Calculated properties

At the N12-SX level, C16 Al2Cu shows a DOS near EF (about ±0.2 eV) of 0.277 states/eV per atom.
According to r2SCAN meta-GGA, SrAuAl2Ge [I4mm] (at 1.5 GPa) has a DOS near EF (about ±0.2 eV) of 0.236 states/eV per atom.
According to r2SCAN meta-GGA, hexagonal Ba1 Ge5 [#191] (remark: doubtful) has a DOS near EF (about ±0.2 eV) of 0.296 states/eV per atom.
According to r2SCAN meta-GGA, D019 MoCo3 has a DOS near EF (about ±0.2 eV) of 0.683 states/eV per atom, a degree of spin polarisation around EF of 21.23 % and a maximum local spin moment of 0.648 Bohr magnetons.
At the DFT-LDA level, HfPtSe2Te2 [P3m1] shows a DOS near EF (about ±0.2 eV) of 0.184 states/eV per atom.
At the r2SCAN+rVV10 level, trigonal C2 N2 Nb3 Ru1 [#156] shows a DOS near EF (about ±0.2 eV) of 0.422 states/eV per atom.
According to r2SCAN meta-GGA, tetragonal Cd2 Co5 Fe1 [#139] has a DOS near EF (about ±0.2 eV) of 0.590 states/eV per atom, a degree of spin polarisation around EF of -48.83 % and a maximum local spin moment of 2.903 Bohr magnetons.
According to DFT (PBEsol), rhombohedral Mg2 Pt3 Sc2 [#166] (biaxial ε∥ = -1.5%, (0001) plane) has a DOS near EF (about ±0.2 eV) of 0.520 states/eV per atom, an energy relative to the unstrained structure of 5.454 meV atom⁻¹ and an average in-plane stress (tensile positive) of -3.227 GPa.
At the DFT-LDA level, monoclinic Ag3 Al5 [#8] (biaxial ε∥ = -2%, (001) plane) shows a DOS near EF (about ±0.2 eV) of 0.257 states/eV per atom.
According to r2SCAN+D3(BJ), Se [C2/m] (remark: doubtful) has a DOS near EF (about ±0.2 eV) of 0.110 states/eV per atom.
According to r2SCAN meta-GGA, tetragonal Fe1 Ga4 Ge2 Sc2 [#139] has a DOS near EF (about ±0.2 eV) of 0.359 states/eV per atom, a Voigt–Reuss–Hill shear modulus of 49.02 GPa, a Hill Young's modulus EH of 126.1 GPa, an elastic constant C11 of 171.6 GPa, an elastic constant C12 of 40.78 GPa and an elastic constant C13 of 71.18 GPa.
According to r2SCAN meta-GGA, tetragonal Al1 S3 Y4 [#139] (at the lattice parameters of Y4InS3) has a DOS near EF (about ±0.2 eV) of 0.254 states/eV per atom, a Voigt–Reuss–Hill shear modulus of 47.95 GPa, a Hill Young's modulus EH of 116.9 GPa, an elastic constant C11 of 162.6 GPa, an elastic constant C12 of 21.63 GPa and an elastic constant C13 of 20.79 GPa.
At the DFT (PBEsol) level, cubic Co4 Ga1 U1 [#216] shows a DOS near EF (about ±0.2 eV) of 1.229 states/eV per atom.
According to HSE06 hybrid DFT, Fe3Pd [Pmmn] has a DOS near EF (about ±0.2 eV) of 0.416 states/eV per atom, a degree of spin polarisation around EF of -44.95 % and a maximum local spin moment of 3.410 Bohr magnetons.
At the HISS level, trigonal Co1 Ni3 Sn2 [#164] shows a DOS near EF (about ±0.2 eV) of 0.437 states/eV per atom.
At the r2SCAN meta-GGA level, tetragonal Ru4 Ti1 W3 [#139] (at the lattice parameters of Nb3Ru4Ti) shows a DOS near EF (about ±0.2 eV) of 0.708 states/eV per atom, a Voigt–Reuss–Hill shear modulus of 81.09 GPa, a Hill Young's modulus EH of 218.6 GPa, an elastic constant C11 of 341.7 GPa, an elastic constant C12 of 162.1 GPa and an elastic constant C13 of 209.0 GPa.
At the DFT-LDA level, Hf5Co [Cmmm] (on the lattice of Nb5Co) shows a DOS near EF (about ±0.2 eV) of 0.946 states/eV per atom.
At the DFT (PBEsol) level, tetragonal In2 Nb3 Zn1 [#123] (remark: doubtful) shows a DOS near EF (about ±0.2 eV) of 0.385 states/eV per atom.
According to r2SCAN meta-GGA, tetragonal Ba1 Sr4 Y4 [#139] (at the lattice parameters of BaSr4Ca4) has a DOS near EF (about ±0.2 eV) of 2.452 states/eV per atom.
According to r2SCAN meta-GGA, tetragonal Al3 Bi3 Pd1 [#107] (at the lattice parameters of PdIn3Bi3) (remark: doubtful: a control may not isolate what it is meant to, or may not be quite as described) has a DOS near EF (about ±0.2 eV) of 0.530 states/eV per atom.
At the optB88-vdW level, trigonal In2 N1 Ti6 [#164] shows a DOS near EF (about ±0.2 eV) of 1.230 states/eV per atom.
At the vdW-DF-C09 level, orthorhombic Ge1 Os4 P3 Sr2 [#38] shows a DOS near EF (about ±0.2 eV) of 0.389 states/eV per atom.
According to HSE06 hybrid DFT, trigonal Nb2 Ru1 [#164] has a DOS near EF (about ±0.2 eV) of 0.324 states/eV per atom, a Voigt–Reuss–Hill shear modulus of 107.7 GPa, a Hill Young's modulus EH of 281.1 GPa, an elastic constant C11 of 374.8 GPa, an elastic constant C12 of 157.7 GPa and an elastic constant C13 of 185.9 GPa.
According to HSE12s, cubic Au1 Ge1 Sb1 [#216] (+1% strain applied along the [110] axis) has a DOS near EF (about ±0.2 eV) of 0.196 states/eV per atom and an average electron speed at the Fermi level of 8.721 10⁵ m/s.
According to DFT (PBEsol), hexagonal Co1 Cu1 Sb3 [#186] has a DOS near EF (about ±0.2 eV) of 0.602 states/eV per atom.
At the BEEF-vdW level, hexagonal Al1 Pd2 [#194] shows a DOS near EF (about ±0.2 eV) of 0.306 states/eV per atom.
According to DFT-LDA, Cr2TaMoC4 [Pmm2] (+1.5% uniaxial strain along [010]) has a DOS near EF (about ±0.2 eV) of 0.482 states/eV per atom.
According to r2SCAN meta-GGA, monoclinic Hf1 Ni3 Si4 [#6] (biaxial ε∥ = -3%, (010) plane) has a DOS near EF (about ±0.2 eV) of 0.419 states/eV per atom, an energy relative to the unstrained structure of 21.55 meV atom⁻¹ and an average in-plane stress (tensile positive) of -8.382 GPa.
At the rev-vdW-DF2 level, Sc4SSeTe4 [R3m] shows a DOS near EF (about ±0.2 eV) of 0.105 states/eV per atom.
At the HSE12s level, tetragonal La1 P1 Rh1 [#109] shows a DOS near EF (about ±0.2 eV) of 0.414 states/eV per atom.
According to r2SCAN meta-GGA, tetragonal Rh1 Ta4 [#87] (biaxial ε∥ = -1.5%, (001) plane) has a DOS near EF (about ±0.2 eV) of 0.640 states/eV per atom, an energy relative to the unstrained structure of 7.561 meV atom⁻¹ and an average in-plane stress (tensile positive) of -4.733 GPa.
According to DFT (PBEsol), CoPd5 [C2/m] has a DOS near EF (about ±0.2 eV) of 1.288 states/eV per atom, a degree of spin polarisation around EF of -57.77 % and a maximum local spin moment of 2.138 Bohr magnetons.